Simulation summary

compound; case; theory; remark; result
α-cristobalite SiO2(101) surface with 4.9 single silanol groups per nm²; "C atom (in C9H17N2O3Ti; bonded to 3 H and N; one of 4 alike) of the adsorbed product of the step O-Ti(C5H5)(NMe2)2* + O3 → O-Ti(NMe2)2(C5H5O3)* (earlier: TiCp(NMe2)3 binds at O-H and loses NMe2 as HNMe2), coverage 0.61 × 10¹⁴ cm⁻²"; HSE06 ΔSCF on r2SCAN+rVV10 geometries; "not checked against measurements; the product may have lower forms"; core-level C 1s binding-energy shift (relative to C bonded to 3 H and N in gaseous TiCp(NMe2)3) 0.62 eV
bare a-InGaZnO4 surface; "C atom (bonded to H and 2 C; one of 5 alike) of intact adsorbed aniline, coverage 0.86 × 10¹⁴ cm⁻²"; HSE06 ΔSCF on r2SCAN+rVV10 geometries; "not checked against measurements; one small patch, and a learned potential made the glass"; core-level C 1s binding-energy shift (relative to C bonded to H and 2 C in gaseous aniline, a mean over 5 such atoms) 0.97 eV